With r²SCAN, we obtain for Se diffusion in Rh (bulk) (remark: this method missed its lab check) an energy of the substitutional Se above the most stable state of Se there of 0.00 eV and an energy of the pair of substitutional Se and a vacancy on Rh sites above the most stable state of Se there of 1.18 eV.